Relaxed structures from a DFT study of CpH adsorbed on Al-terminated Ni2Al3(10-11)

They can include metastable forms and reference structures, such as a clean host or a free molecule. Learned potentials proposed many of the starting structures, and made any amorphous part.

A slab (Al60C5H6Ni30), relaxed in rev-vdW-DF2 with the first 50 atoms held:
101
Lattice="11.7163 0 0 -5.5533 10.3166 0 0 0 25" pbc="T T F"
Al 5.361 1.13 6
Al 1.908 3.193 6
Al -1.546 5.256 6
Al 6.716 7.32 6
Al 3.262 9.383 6
Al 2.685 0.572 6.107
Al 8.154 1.882 6.054
Al -0.769 2.635 6.107
Al 4.7 3.946 6.054
Al 7.493 4.698 6.107
Al 1.246 6.009 6.054
Al 4.039 6.762 6.107
Al -2.208 8.072 6.054
Al 0.585 8.825 6.107
Al 6.055 10.136 6.054
Ni 9.837 0.777 7.418
Ni 6.383 2.841 7.418
Ni 2.929 4.904 7.418
Ni -0.524 6.967 7.418
Ni -3.978 9.031 7.418
Ni 7.162 0.221 7.528
Ni 3.708 2.284 7.528
Ni 0.254 4.348 7.528
Ni -3.2 6.411 7.528
Ni 5.063 8.474 7.528
Al 2.598 0.427 8.839
Al -0.856 2.49 8.839
Al 7.407 4.553 8.839
Al 3.953 6.617 8.839
Al 0.499 8.68 8.839
Al 5.391 1.179 8.892
Al 8.184 1.932 8.946
Al 1.937 3.243 8.892
Al 4.73 3.995 8.946
Al -1.517 5.306 8.892
Al 1.276 6.059 8.946
Al 6.746 7.369 8.892
Al -2.178 8.122 8.946
Al 3.292 9.433 8.892
Al 6.085 10.185 8.946
Ni 7.074 0.074 10.257
Ni 3.62 2.138 10.257
Ni 0.166 4.201 10.257
Ni -3.287 6.264 10.257
Ni 4.975 8.328 10.257
Ni 0.945 1.582 10.366
Ni 9.207 3.645 10.366
Ni 5.753 5.708 10.366
Ni 2.299 7.771 10.366
Ni -1.155 9.835 10.366
Al 8.083 1.8 11.642
Al 1.206 5.907 11.635
Al -2.266 7.994 11.627
Al 6.013 10.049 11.629
Al -0.837 2.507 11.699
Al 4.636 3.835 11.708
Al 7.408 4.555 11.697
Al -1.492 5.349 11.749
Al 3.958 6.621 11.684
Al 0.502 8.697 11.687
Al 2.632 0.486 11.77
Al 5.41 1.207 11.833
Al 1.953 3.276 11.82
Al 6.764 7.4 11.761
Al 3.318 9.477 11.75
Ni 9.127 3.473 13.141
Ni 2.191 7.617 13.132
Ni 9.867 0.861 13.227
Ni 0.848 1.381 13.208
Ni 5.665 5.558 13.161
Ni -0.463 7.025 13.227
Ni -3.955 9.069 13.23
Ni -1.281 9.652 13.193
Ni 6.404 2.942 13.299
Ni 3.008 4.987 13.252
Al 8.033 1.719 14.429
Al 7.583 4.765 14.44
Al -1.455 5.182 14.441
Al 1.167 5.809 14.416
Al 4.058 6.872 14.423
Al -2.36 7.752 14.385
Al 0.576 8.835 14.428
Al 3.151 9.431 14.442
Al 5.846 9.845 14.388
Al -0.75 2.627 14.457
Al 6.702 7.291 14.474
Al 2.577 0.388 14.638
Al 5.415 1.088 14.615
Al 1.859 3.217 14.583
Al 4.694 3.958 14.684
C 2.772 2.716 16.337
C 3.134 1.198 16.387
C 4.675 1.167 16.515
C 4.112 3.478 16.549
H 5.031 0.26 17.032
H 2.041 2.952 17.132
H 3.969 4.411 17.123
C 5.033 2.467 17.236
H 6.107 2.73 17.165
H 2.643 0.713 17.251
H 4.791 2.387 18.317

A slab (Al60C5H6Ni30), relaxed in rev-vdW-DF2 with the first 50 atoms held:
101
Lattice="11.7163 0 0 -5.5533 10.3166 0 0 0 25" pbc="T T F"
Al 5.361 1.13 6
Al 1.908 3.193 6
Al -1.546 5.256 6
Al 6.716 7.32 6
Al 3.262 9.383 6
Al 2.685 0.572 6.107
Al 8.154 1.882 6.054
Al -0.769 2.635 6.107
Al 4.7 3.946 6.054
Al 7.493 4.698 6.107
Al 1.246 6.009 6.054
Al 4.039 6.762 6.107
Al -2.208 8.072 6.054
Al 0.585 8.825 6.107
Al 6.055 10.136 6.054
Ni 9.837 0.777 7.418
Ni 6.383 2.841 7.418
Ni 2.929 4.904 7.418
Ni -0.524 6.967 7.418
Ni -3.978 9.031 7.418
Ni 7.162 0.221 7.528
Ni 3.708 2.284 7.528
Ni 0.254 4.348 7.528
Ni -3.2 6.411 7.528
Ni 5.063 8.474 7.528
Al 2.598 0.427 8.839
Al -0.856 2.49 8.839
Al 7.407 4.553 8.839
Al 3.953 6.617 8.839
Al 0.499 8.68 8.839
Al 5.391 1.179 8.892
Al 8.184 1.932 8.946
Al 1.937 3.243 8.892
Al 4.73 3.995 8.946
Al -1.517 5.306 8.892
Al 1.276 6.059 8.946
Al 6.746 7.369 8.892
Al -2.178 8.122 8.946
Al 3.292 9.433 8.892
Al 6.085 10.185 8.946
Ni 7.074 0.074 10.257
Ni 3.62 2.138 10.257
Ni 0.166 4.201 10.257
Ni -3.287 6.264 10.257
Ni 4.975 8.328 10.257
Ni 0.945 1.582 10.366
Ni 9.207 3.645 10.366
Ni 5.753 5.708 10.366
Ni 2.299 7.771 10.366
Ni -1.155 9.835 10.366
Al 8.087 1.815 11.646
Al 4.639 3.889 11.642
Al -2.229 7.992 11.642
Al 6.028 10.044 11.646
Al 2.628 0.439 11.716
Al -0.831 2.531 11.71
Al 1.97 3.283 11.747
Al 7.403 4.585 11.716
Al -1.497 5.354 11.747
Al 1.194 5.92 11.655
Al 3.342 9.517 11.663
Al 5.397 1.24 11.762
Al 3.99 6.679 11.783
Al 6.796 7.403 11.762
Al 0.536 8.743 11.784
Ni 9.903 0.888 13.215
Ni 0.844 1.39 13.19
Ni 9.086 3.465 13.19
Ni 2.959 4.979 13.246
Ni -0.472 7.029 13.246
Ni 2.183 7.577 13.188
Ni 6.436 2.93 13.259
Ni 5.591 5.527 13.291
Ni -3.924 9.119 13.259
Ni -1.238 9.606 13.291
Al 3.264 9.384 14.271
Al 2.767 0.668 14.45
Al 5.454 1.044 14.448
Al 8.027 1.631 14.437
Al 1.86 3.187 14.424
Al 4.495 3.595 14.39
Al 7.539 4.816 14.45
Al -1.53 5.212 14.424
Al 6.596 7.36 14.448
Al -2.419 7.725 14.39
Al 5.894 9.904 14.437
Al -0.737 2.688 14.479
Al 1.108 5.777 14.521
Al 3.915 6.72 14.72
Al 0.608 8.696 14.72
H 3.111 9.128 16.521
C 3.218 6.886 16.684
C 1.086 8.161 16.685
C 2.038 5.992 16.826
C 0.857 6.699 16.826
H 2.106 4.916 16.992
H -0.124 6.25 16.992
C 2.601 8.275 17.026
H 4.043 6.602 17.357
H 0.445 8.754 17.357
H 2.727 8.485 18.107

A slab (Al60C5H6Ni30), relaxed in rev-vdW-DF2 with the first 50 atoms held:
101
Lattice="11.7163 0 0 -5.5533 10.3166 0 0 0 25" pbc="T T F"
Al 5.361 1.13 6
Al 1.908 3.193 6
Al -1.546 5.256 6
Al 6.716 7.32 6
Al 3.262 9.383 6
Al 2.685 0.572 6.107
Al 8.154 1.882 6.054
Al -0.769 2.635 6.107
Al 4.7 3.946 6.054
Al 7.493 4.698 6.107
Al 1.246 6.009 6.054
Al 4.039 6.762 6.107
Al -2.208 8.072 6.054
Al 0.585 8.825 6.107
Al 6.055 10.136 6.054
Ni 9.837 0.777 7.418
Ni 6.383 2.841 7.418
Ni 2.929 4.904 7.418
Ni -0.524 6.967 7.418
Ni -3.978 9.031 7.418
Ni 7.162 0.221 7.528
Ni 3.708 2.284 7.528
Ni 0.254 4.348 7.528
Ni -3.2 6.411 7.528
Ni 5.063 8.474 7.528
Al 2.598 0.427 8.839
Al -0.856 2.49 8.839
Al 7.407 4.553 8.839
Al 3.953 6.617 8.839
Al 0.499 8.68 8.839
Al 5.391 1.179 8.892
Al 8.184 1.932 8.946
Al 1.937 3.243 8.892
Al 4.73 3.995 8.946
Al -1.517 5.306 8.892
Al 1.276 6.059 8.946
Al 6.746 7.369 8.892
Al -2.178 8.122 8.946
Al 3.292 9.433 8.892
Al 6.085 10.185 8.946
Ni 7.074 0.074 10.257
Ni 3.62 2.138 10.257
Ni 0.166 4.201 10.257
Ni -3.287 6.264 10.257
Ni 4.975 8.328 10.257
Ni 0.945 1.582 10.366
Ni 9.207 3.645 10.366
Ni 5.753 5.708 10.366
Ni 2.299 7.771 10.366
Ni -1.155 9.835 10.366
Al 8.11 1.809 11.611
Al 4.672 3.862 11.633
Al 1.207 5.923 11.642
Al -2.264 7.997 11.642
Al 5.994 10.071 11.632
Al 2.595 0.456 11.711
Al -1.479 5.37 11.731
Al 3.98 6.628 11.711
Al 0.512 8.702 11.708
Al 5.41 1.213 11.763
Al -0.816 2.549 11.78
Al 1.987 3.278 11.755
Al 7.44 4.616 11.78
Al 6.753 7.43 11.755
Al 3.312 9.465 11.763
Ni 9.878 0.826 13.232
Ni 6.407 2.9 13.232
Ni 9.101 3.466 13.189
Ni 2.981 4.99 13.239
Ni -0.467 7.063 13.247
Ni 2.204 7.58 13.19
Ni -3.927 9.117 13.239
Ni -1.278 9.66 13.19
Ni 0.778 1.389 13.274
Ni 5.663 5.47 13.274
Al 7.958 1.554 14.322
Al 1.764 3.229 14.434
Al 4.462 3.601 14.384
Al -1.549 5.251 14.444
Al 1.093 5.768 14.412
Al 6.815 7.211 14.434
Al -2.347 7.822 14.412
Al 5.864 9.763 14.384
Al 2.708 0.678 14.451
Al 5.334 1.096 14.467
Al 4.122 6.833 14.451
Al 0.623 8.887 14.46
Al 3.245 9.343 14.467
Al -0.922 2.534 14.704
Al 7.477 4.517 14.703
H 8.204 1.968 16.344
C -1.492 2.92 16.662
C 8.088 4.199 16.661
C 8.699 2.796 16.924
C -1.27 4.38 16.877
C -2.447 5.085 16.877
H -0.29 4.815 17.076
H -2.526 6.154 17.075
H -0.887 2.298 17.341
H 7.254 4.439 17.341
H 8.512 2.484 17.97

A slab (Al60C5H6Ni30), relaxed in rev-vdW-DF2 with the first 50 atoms held:
101
Lattice="11.7163 0 0 -5.5533 10.3166 0 0 0 25" pbc="T T F"
Al 5.361 1.13 6
Al 1.908 3.193 6
Al -1.546 5.256 6
Al 6.716 7.32 6
Al 3.262 9.383 6
Al 2.685 0.572 6.107
Al 8.154 1.882 6.054
Al -0.769 2.635 6.107
Al 4.7 3.946 6.054
Al 7.493 4.698 6.107
Al 1.246 6.009 6.054
Al 4.039 6.762 6.107
Al -2.208 8.072 6.054
Al 0.585 8.825 6.107
Al 6.055 10.136 6.054
Ni 9.837 0.777 7.418
Ni 6.383 2.841 7.418
Ni 2.929 4.904 7.418
Ni -0.524 6.967 7.418
Ni -3.978 9.031 7.418
Ni 7.162 0.221 7.528
Ni 3.708 2.284 7.528
Ni 0.254 4.348 7.528
Ni -3.2 6.411 7.528
Ni 5.063 8.474 7.528
Al 2.598 0.427 8.839
Al -0.856 2.49 8.839
Al 7.407 4.553 8.839
Al 3.953 6.617 8.839
Al 0.499 8.68 8.839
Al 5.391 1.179 8.892
Al 8.184 1.932 8.946
Al 1.937 3.243 8.892
Al 4.73 3.995 8.946
Al -1.517 5.306 8.892
Al 1.276 6.059 8.946
Al 6.746 7.369 8.892
Al -2.178 8.122 8.946
Al 3.292 9.433 8.892
Al 6.085 10.185 8.946
Ni 7.074 0.074 10.257
Ni 3.62 2.138 10.257
Ni 0.166 4.201 10.257
Ni -3.287 6.264 10.257
Ni 4.975 8.328 10.257
Ni 0.945 1.582 10.366
Ni 9.207 3.645 10.366
Ni 5.753 5.708 10.366
Ni 2.299 7.771 10.366
Ni -1.155 9.835 10.366
Al 8.098 1.815 11.642
Al 1.216 5.923 11.644
Al -2.252 7.984 11.649
Al 5.991 10.067 11.638
Al 2.621 0.47 11.722
Al 5.431 1.217 11.745
Al -0.854 2.518 11.716
Al 4.644 3.839 11.703
Al 3.968 6.634 11.713
Al 6.77 7.436 11.713
Al 0.513 8.694 11.699
Al 1.957 3.294 11.752
Al 7.445 4.601 11.77
Al -1.47 5.347 11.752
Al 3.306 9.476 11.778
Ni 0.826 1.397 13.193
Ni 5.669 5.522 13.18
Ni 2.193 7.582 13.216
Ni -3.923 9.126 13.234
Ni -1.27 9.645 13.193
Ni 9.879 0.867 13.268
Ni 6.395 2.939 13.262
Ni 9.075 3.455 13.253
Ni 3.008 4.974 13.28
Ni -0.453 7.058 13.256
Al 5.254 1.181 14.409
Al 7.927 1.565 14.387
Al 1.977 3.136 14.428
Al -1.603 5.274 14.429
Al 1.077 5.686 14.402
Al 6.752 7.285 14.364
Al -2.358 7.814 14.435
Al 0.645 8.955 14.43
Al 5.891 9.845 14.407
Al 2.688 0.591 14.502
Al -0.706 2.738 14.455
Al 4.111 6.808 14.468
Al 3.28 9.346 14.486
Al 4.624 3.86 14.723
Al 7.458 4.638 14.698
H 6.469 2.6 16.762
C 4.836 4.119 16.779
C 7.144 4.73 16.777
C 4.977 5.576 17.006
C 6.306 5.923 17.01
C 6.213 3.579 17.207
H 8.138 4.746 17.245
H 4.146 6.262 17.194
H 6.694 6.934 17.16
H 3.969 3.645 17.262
H 6.252 3.453 18.309

A slab (Al60C5H6Ni30), relaxed in rev-vdW-DF2 with the first 50 atoms held:
101
Lattice="11.7163 0 0 -5.5533 10.3166 0 0 0 25" pbc="T T F"
Al 5.361 1.13 6
Al 1.908 3.193 6
Al -1.546 5.256 6
Al 6.716 7.32 6
Al 3.262 9.383 6
Al 2.685 0.572 6.107
Al 8.154 1.882 6.054
Al -0.769 2.635 6.107
Al 4.7 3.946 6.054
Al 7.493 4.698 6.107
Al 1.246 6.009 6.054
Al 4.039 6.762 6.107
Al -2.208 8.072 6.054
Al 0.585 8.825 6.107
Al 6.055 10.136 6.054
Ni 9.837 0.777 7.418
Ni 6.383 2.841 7.418
Ni 2.929 4.904 7.418
Ni -0.524 6.967 7.418
Ni -3.978 9.031 7.418
Ni 7.162 0.221 7.528
Ni 3.708 2.284 7.528
Ni 0.254 4.348 7.528
Ni -3.2 6.411 7.528
Ni 5.063 8.474 7.528
Al 2.598 0.427 8.839
Al -0.856 2.49 8.839
Al 7.407 4.553 8.839
Al 3.953 6.617 8.839
Al 0.499 8.68 8.839
Al 5.391 1.179 8.892
Al 8.184 1.932 8.946
Al 1.937 3.243 8.892
Al 4.73 3.995 8.946
Al -1.517 5.306 8.892
Al 1.276 6.059 8.946
Al 6.746 7.369 8.892
Al -2.178 8.122 8.946
Al 3.292 9.433 8.892
Al 6.085 10.185 8.946
Ni 7.074 0.074 10.257
Ni 3.62 2.138 10.257
Ni 0.166 4.201 10.257
Ni -3.287 6.264 10.257
Ni 4.975 8.328 10.257
Ni 0.945 1.582 10.366
Ni 9.207 3.645 10.366
Ni 5.753 5.708 10.366
Ni 2.299 7.771 10.366
Ni -1.155 9.835 10.366
Al 8.124 1.797 11.644
Al 4.656 3.858 11.649
Al 1.182 5.941 11.639
Al -2.264 8.005 11.642
Al -0.84 2.509 11.714
Al 1.962 3.311 11.711
Al 7.422 4.567 11.699
Al 3.976 6.66 11.721
Al 6.786 7.407 11.745
Al 0.5 8.709 11.716
Al 5.998 10.029 11.703
Al 2.636 0.475 11.77
Al 5.437 1.22 11.752
Al -1.503 5.35 11.778
Al 3.312 9.484 11.751
Ni 0.858 1.395 13.178
Ni 9.101 3.455 13.217
Ni 2.985 5.002 13.233
Ni 5.638 5.518 13.193
Ni 2.18 7.588 13.192
Ni 9.915 0.846 13.28
Ni 6.454 2.931 13.256
Ni -0.483 7.057 13.268
Ni -3.966 9.129 13.264
Ni -1.288 9.646 13.256
Al 5.305 1.148 14.43
Al 7.984 1.559 14.402
Al 1.94 3.162 14.36
Al 4.548 3.687 14.435
Al 7.554 4.827 14.431
Al 1.085 5.722 14.409
Al 6.611 7.368 14.41
Al -2.434 7.754 14.389
Al 3.329 9.327 14.428
Al -0.699 2.675 14.474
Al -1.526 5.217 14.485
Al 4.044 6.783 14.5
Al 0.648 8.928 14.455
Al 2.646 0.518 14.699
Al 5.976 10.044 14.72
C 2.32 0.621 16.776
H -3.882 8.801 16.764
C -5.534 10.299 16.777
C 0.143 1.442 17.001
C 1.467 1.805 17.006
H 3.313 0.652 17.248
H -0.697 2.118 17.191
H 1.841 2.821 17.153
C -4.15 9.777 17.207
H 5.321 9.815 17.258
H -4.112 9.654 18.309
